Computed values

α-cristobalite SiO2(101) with 4.9 single silanols per nm², band of the Si-O stretch of OH bonded to Hf and Si (mixed with the motion of the slab's own bonds; one mode per cell) at the reacting site before the step O-HfCl3* + NH3 → O-HfCl2(NH2)* + HCl (earlier: HfCl4 binds at O-H and loses Cl as HCl), 1.6 nm² cell; DFT-PBEsol (remark: not checked against measurements; less sure, as it couples to atoms that were held); IR intensity per cell with the field normal to the surface: 46 km/mol
amorphous InGaZnO4 (cooled at 3 K/ps), In atom (neighbours O at 2.06, 2.07, 2.17, 2.21 and 2.49 Å; nearest metal Zn at 3.09 Å; 2.6 Å from the defect) at an O vacancy (charge +1; the missing O was bonded to 2 In, 1 Ga and 1 Zn; nearest metals Ga at 1.5 Å, Zn at 2.0 Å, In at 2.1 Å, In at 2.6 Å and Zn at 3.3 Å); LAK on r2SCAN geometries (remark: not checked against measurements; a learned potential made the glass; the isotropic part lacks core polarization; this form is never the stable one in HSE06); isotropic hyperfine parameter a for In-115: 35.9 MHz; principal hyperfine parameter A_ii of ¹¹⁵In (smallest in magnitude): 32.3 MHz; intermediate-magnitude principal value of the ¹¹⁵In hyperfine tensor: 34.0 MHz; ¹¹⁵In hyperfine coupling tensor principal component (largest in magnitude): 41.5 MHz